{"formula": "(010) Ag₂GeTe₃ surface", "sg": "Cmc2₁", "case": "slab thickness = 7.6 Å", "xc": "DFT-PBEsol", "surface energy [J/m2]": 0.18}
{"formula": "Pd₃Sn", "sg": "I4/mmm", "xc": "HSEsol", "calculated band gap [eV]": 0.00}
{"formula": "Ca5Au4In", "sg": "P4/mmm", "xc": "DFT-PBEsol", "density of states within about 0.2 eV of the Fermi level [states/eV per atom]": 0.592, "shear modulus (Hill average) [GPa]": 22.71, "Young's modulus (Hill average) [GPa]": 59.59, "elastic constant C11 [GPa]": 71.16, "elastic constant C12 [GPa]": 45.45, "elastic constant C13 [GPa]": 42.22}
{"formula": "Nb₂Pt₂Ag₃Pd₅", "sg": "Cm", "xc": "DFT-PBEsol", "bulk modulus [GPa]": 196}